Calculated properties

ordered ZnS0.5Se0.5(10-10) slab (space group P6_3mc), slab thickness = 10.3 Å | PBEsol+D3(BJ) | calculated band-gap energy 1.5 eV